First-principles data

Sr2ZnO3 (Pnma), +1% biaxial strain in the (100) plane by PBEsol → mean atomic volume 14.5 Å3/atom
SnTaGe2 (P3m1) by PBEsol → mean atomic volume 23.1 Å3/atom
Cd<sub>2</sub>K<sub>2</sub>OSe<sub>2</sub> (C2/m) by r2SCAN → mean atomic volume 25.4 Å3/atom
GaZn<sub>2</sub>Y<sub>3</sub> (P4/mmm) by r2SCAN+D3(BJ)-ATM → mean atomic volume 22.4 Å3/atom
K6B2As3P (P1) by BEEF-vdW → mean atomic volume 32.1 Å3/atom
CaO2 (Immm), at 2.5 GPa by PBEsol → mean atomic volume 12.3 Å3/atom
Y3As2Se (C2/m) by PBEsol → mean atomic volume 23.5 Å3/atom
ordered Mg<sub>0.4</sub>Zn<sub>0.6</sub>O (I4/mmm), +1% biaxial strain in the (001) plane by PBEsol → mean atomic volume 9.7 Å3/atom
Nb2Pd3Pt3 (C222) by PET-MAD-S 1.6 (machine-learned potential) → mean atomic volume 15.5 Å3/atom
BiSeO (I4/mmm), at 6 GPa by r2SCAN → mean atomic volume 19.3 Å3/atom
ordered K<sub>0.5</sub>Na<sub>0.5</sub>TaO<sub>3</sub> (Fm-3m) by MACE-MPA-0 (machine-learned potential) → mean atomic volume 12.9 Å3/atom
ordered Cs<sub>0.5</sub>K<sub>0.5</sub>NaS (P4mm) by PBEsol → mean atomic volume 27.6 Å3/atom